Computed values

crystal; space group; system; functional; remark; average outward relaxation of the first-neighbor shell around the defect [angstrom]; largest host-atom relaxation distance [angstrom]
calcite-type indium borate; -; neutral In vacancy, supercell size: 40 atoms; r2SCAN; -; 0.114; 0.125
trigonal GeBiSb3Te7; P3m1; neutral Te vacancy (site 5 of 7), supercell size: 36 atoms; rev-vdW-DF2; -; -0.083; 0.818
tetragonal lead titanate; -; neutral Pb vacancy, +0.5% biaxial strain in the (001) plane, 30-atom supercell; PBE; -; 0.101; 0.237
tetragonal aluminum thiophosphate (AlPS4); I-4; neutral S vacancy, supercell size: 30 atoms; r2SCAN; -; -0.311; 0.610
orthorhombic intermetallic NiCu3Al4; Pmmm; neutral Cu vacancy (8-fold site), supercell size: 32 atoms; PBEsol; -; -0.088; 0.100
trigonal vanadium diselenide (VSe2); P-3m1; neutral vanadium vacancy, supercell size: 24 atoms; PBE+D3(BJ); -; -0.077; 0.086
tetragonal lithium copper sulfide (Li2CuS2); P-4m2; neutral Cu on the Li site (site 1 of 2), -1.5% biaxial epitaxial strain on (001) (ordered-phase indexing), 30-atom simulation cell; PBE; -; -0.096; 0.106
NbRuCuAl; Pmmm; neutral Cu vacancy, 32-atom cell; r2SCAN; -; -0.052; 0.082
rhombohedral Si2CGe; R3m; neutral C vacancy, supercell size: 28 atoms; LDA; -; -0.234; 1.471
monoclinic calcium magnesium oxide (CaMgO4); P21/c; neutral Mg vacancy, supercell size: 24 atoms; PBEsol; -; 0.172; 0.289
rhombohedral intermetallic Ti2TaNbRu4; R-3m; neutral Ti on the Nb site, supercell size: 32 atoms; r2SCAN; -; -0.026; 0.028
orthorhombic SnPb2SiGe4; Amm2; neutral Sn on the Pb site, supercell size: 32 atoms; PBE; -; -0.061; 0.069
monoclinic lithium cobalt fluoride (LiCoF4); P21/c; neutral Co vacancy, supercell size: 36 atoms; PBE; not the ground state; 0.241; 0.415
InGa2AlO6; R3; neutral Ga vacancy (site 1 of 2), 40-atom cell; PBEsol; -; 0.155; 0.186
trigonal palladium(II) selenide (PdSe); P-3m1; neutral Pd vacancy, supercell size: 36 atoms; r2SCAN; -; -0.032; 0.096
trigonal Ga3Al3N5P; P3m1; neutral N vacancy (site 5 of 5), supercell size: 36 atoms; r2SCAN; -; -0.069; 0.102
trigonal GeSi11; P3m1; neutral Ge vacancy, supercell size: 48 atoms; LDA; -; -0.337; 0.411
GeSi2N4; Pm; neutral N vacancy (site 6 of 8), 28-atom cell; r2SCAN; -; -0.112; 0.117
triclinic indium aluminum oxide (InAlO3); P1; neutral In on the Al site (4-fold site), supercell size: 30 atoms; r2SCAN; -; 0.236; 0.266
hexagonal titanium dioxide (TiO2); P6222; neutral O vacancy, supercell size: 27 atoms; PBEsol; -; -0.162; 0.342
Zr3TaC4; R-3m; neutral Zr vacancy (site 2 of 2), 32-atom cell; r2SCAN; -; 0.097; 0.100
cubic titanium silver zinc phosphide (TiAgZn3P4); P-43m; neutral P on the Ti site, supercell size: 36 atoms; r2SCAN; -; -0.130; 0.139
MgZnO2; P3m1; neutral O vacancy (next to 1 Mg and 3 Zn), under -4.5% of biaxial strain in the (0001) plane, 36-atom cell; PBEsol; -; -0.177; 0.265
tetragonal scandium indium aluminum nitride (Sc3In2AlN6); P4mm; neutral Sc vacancy (site 2 of 3), supercell size: 48 atoms; r2SCAN; -; 0.150; 0.234